Task: estimate the AM05 result for LiMgOs2O6 (R32, #155).
Answer: density of states N(E) averaged over approximately E_F ± 0.4 eV 0.519 states/eV per atom

Q: What does optB86b-vdW give for A15 niobium-germanium (Pm-3n, #223) (remark: doubtful)?
A: The density of states N(E) averaged over approximately E_F ± 0.4 eV is 1.037 states/eV per atom.

Task: estimate the LDA result for HfTa4Nb2C7 (R3m, #160).
Answer: density of states N(E) averaged over approximately E_F ± 0.4 eV 0.307 states/eV per atom

Task: estimate the PBE result for B2 nickel monoaluminide.
Answer: density of states N(E) averaged over approximately E_F ± 0.4 eV 0.430 states/eV per atom

Task: estimate the LDA result for a neutral H interstitial in hexagonal tantalum diboride (24-site supercell).
Answer: density of states N(E) averaged over approximately E_F ± 0.4 eV 0.296 states/eV per atom

Task: estimate the LAK result for ordered Si0.5Ge0.375Sn0.125 (P3m1, #156).
Answer: density of states N(E) averaged over approximately E_F ± 0.4 eV 0.051 states/eV per atom

Task: estimate the LDA result for a substitutional As impurity at the S site in HfSTe (P3m1, #156) (1 of 9 replaced).
Answer: density of states N(E) averaged over approximately E_F ± 0.4 eV 0.208 states/eV per atom

Task: estimate the PBE result for cubic perovskite SrNbO3.
Answer: density of states N(E) averaged over approximately E_F ± 0.4 eV 0.250 states/eV per atom